DFT results

With GGA-PBE, we obtain for NaLiS2 (P3m1) an a of 4.272 Å, a unit cell dimension c of 10.03 Å, a ρ_calc of 1.970 g/cm3, an average distance from each atom to its closest neighbor of 2.469 Å and an average S nearest-neighbor distance of 2.174 Å.
Calculations on B substituting for C (BC) (4-fold site) in C3 Si2 Sn1 (Imm2) (1 in 15) with GGA-PBE yield an a of 3.217 Å, a lattice constant b of 9.854 Å, a unit cell dimension c of 4.666 Å, a doped-site bond distance d_avg, averaged over the 2 nearest neighbours of 1.945 Å and a relative change in volume per atom of 1.138 %.